compound & space group & case & theory & largest on-site spin moment [Bohr magnetons] \\
\hline
Ti$_2$MoWC$_2$N$_2$ & Pm & - & hybrid DFT (HSE06) & 0.798 \\
Li$_2$VAlO$_4$ (100) surface & Pmmn & 6.1 Å slab & r²SCAN+D3(BJ)-ATM & 1.441 \\